Computed values

C2H5(ads) on Cl-precovered Rh(111) with an Cl areal density of 6.0 × 10^14 cm⁻², slab area 1.01 × 10⁻¹⁴ cm² per cell
functional: rev-vdW-DF2
net Bader charge on the adsorbate: -0.03 e
work function change on adsorption: -0.12 eV
highest harmonic wavenumber of the adsorbate: 3051 cm-1

clean GaN(10-10) slab, C atom (bonded to 3 H and C; one of 2 alike) of intact adsorbed acetylacetone (enol), θ = 1.01 nm⁻²
functional: r2SCAN ΔSCF on r2SCAN+rVV10 geometries
remark: its lab check passed, but had no case like this; at best metastable, as a reacted form is lower
core-level C 1s binding energy (from the vacuum level of the adsorbate-free surface, calibrated to one measured line): 289.55 eV

conversion of Ni(CO)4(g) + 2 O2(g) into elemental Ni(s) + 4 CO2(g)
functional: optB88-vdW//rev-vdW-DF2
remark: this method missed its lab check, putting depositions too far uphill
electronic reaction energy: -9.82 eV
reaction free energy with each gas at 1 bar (200 °C): -9.92 eV
reaction free energy with each gas at 1 bar (300 °C): -9.96 eV
reaction free energy with each gas at 1 bar (400 °C): -10.01 eV

amorphous Ga-Zn oxide (Ga:Zn = 2:1), Ga atom (neighbours O at 1.83, 1.85 and 1.85 Å; nearest metal Ga at 2.81 Å; 3.41 Å from the defect) with the most spin in its sphere at an O vacancy holding one H (charge 0; as H on metal; the missing O was bonded to 2 Ga and 1 Zn; nearest metals Ga at 1.6 Å, Zn at 1.8 Å, Ga at 3.0 Å, Zn at 3.3 Å and Ga at 3.4 Å)
functional: r2SCAN meta-GGA
remark: a learned potential made the glass; this form is never the stable one in HSE06
net s spin on the atom (in its PAW sphere): 0.073 electrons
net p spin on the atom (in its PAW sphere): 0.092 electrons
net d spin on the atom (in its PAW sphere): 0.013 electrons